Simulation summary

According to HSE06 on r2SCAN+rVV10 geometries, a free-standing (010) film of 8 cation layers cut from polar orthorhombic (Pca21) HfO2 (polar axis c, with 2 × (O replaced by 2 F) on each face per 26 Å² cell) (remark: not checked against measurements) has a γ_surf (mean of both faces, relative to the crystal and free HF and H2O at 0 K) of -1.03 J/m2, an excess energy over the bulk monoclinic (P21/c) polymorph and free HF and H2O molecules at 0 K of -139.1 meV per cation, an E_rel of the parent crystal (reference: bulk monoclinic P21/c) of 72.4 meV per cation, an E(products) − E(reactants) per O replaced by 2 F when the clean slab reacts with HF and liberates H2O of -2.429 eV, an absolute electrostatic potential energy difference between the vacuum regions on either side of the slab of 0.00 eV and an ionisation potential shift relative to the clean slab (measured from the bulk valence band maximum, averaged over the two faces) of -0.04 eV.
At the LDA on r2SCAN+rVV10 geometries level, a free-standing (100) film of 6 cation layers cut from monoclinic (P21/c) Hf0.5Zr0.5O2 (Hf and Zr in alternate planes, with 1 × (3 O replaced by 2 N) on each face per 27 Å² cell) (remark: not checked against measurements) shows a γ_surf (mean of both faces, relative to the crystal and free NH3 and H2O at 0 K) of 4.73 J/m2, an excess energy over the bulk monoclinic (P21/c) polymorph and free NH3 and H2O molecules at 0 K of 1350.5 meV per cation, a ΔE per 3 O → 2 N substitution (vs. bare film, NH3 in, H2O out, negative if favorable) of 4.819 eV and an absolute electrostatic potential energy difference between the vacuum regions on either side of the slab of 0.01 eV.
According to one-shot HSE06 on r2SCAN+rVV10 orbitals and geometries, an isolated slab with 6 metal-atom layers built from bulk P21/c ZrO2 in the (010) orientation (3 H2O(ads) per side per cell, cell area 27 Å²) (remark: the same calculation in r2SCAN+rVV10 missed its lab check) has a γ_surf (mean of both faces, relative to the crystal and free H2O at 0 K) of -0.38 J/m2 and an energy of adsorption on the initially bare film, per H2O (negative when energetically favoured) of -0.933 eV.